Calculated properties

| Crystal | Symmetry | System | Theory | Remark | Result | measured |
|---|---|---|---|---|---|---|
| BaPbI | - | neutral missing I atom in a sheet, 24-site supercell, all Δμ = 0 relative to the elemental phases | r²SCAN | doubtful | formation enthalpy 3.18 eV | - |
| ilmenite-type zinc metatitanate | R-3 | Si dopant on an O site, 1 out of 24 | HSE06 | doubtful: the cells may differ in a second way, such as a distortion that only some of them made, so their differences needn't come from the stated change | calculated largest gap near EF 2.298 eV; calculated highest occupied to lowest unoccupied eigenvalue gap 1.832 eV | undoped ZnTiO3 (R-3): band gap 3.06 eV |
| Pt2Ni3 | I4/mmm | (110) surface, 3.8 Å film | r²SCAN | - | average nearest-neighbour interatomic distance 2.398 Å; distance between the top and bottom atomic planes of the slab 1.911 Å; minimum nearest-neighbour distance 2.332 Å | - |
| TiSnPtS6 | R3 | free-standing 2D crystal, thickness of 4 layers | LDA | - | cleavage energy 0.29 J m⁻² | - |